Computed values

Within a photovoltaic cell's simulation (drift-diffusion, with HSE06's gap and AMSET on r²SCAN's bands), ordered LiSrSb₀.₇₅As₀.₂₅ (Pm) (light: sun, lifetime: 1, gap: HSE06, bands: semilocal) is found to have a solar cell efficiency of 9.1 %, an open-circuit voltage under solar illumination of 0.55 V, a short-circuit current per unit incident power under solar illumination of 230 mA/W and a fill factor under solar illumination of 72 %.